DFT results

According to LAK on r²SCAN geometries, a Zn atom (bonded to 4 O; 3.36 Å from the defect) at interstitial H (charge -1; as a hydroxyl; nearest metals Zn at 2.4 Å, Ga at 2.4 Å, In at 2.7 Å, Zn at 2.8 Å and Zn at 2.8 Å) in amorphous indium gallium zinc oxide with an atomic ratio of In:Ga:Zn = 1:3:2 (remark: such values missed their lab check; a learned potential made the glass; metals trap two of the electrons, and in HSE06 such forms are almost never as stable as charge +1) has a C_Q(⁶⁷Zn) of 16.8 MHz. At the DFT-r2SCAN level, a Zn atom (bonded to 4 O; 3.22 Å from the defect) at an O vacancy holding one H (charge +1; as H on metal; the missing O was bonded to 4 Zn; nearest metals Zn at 1.9 Å, Zn at 1.9 Å, Zn at 1.9 Å, Zn at 2.2 Å and Ga at 3.4 Å) in amorphous In-Ga-Zn oxide (In:Ga:Zn = 5:1:6) (remark: such values missed their lab check; a learned potential made the glass) shows a C_Q(⁶⁷Zn) of 22.6 MHz and an EFG asymmetry parameter η of 0.16.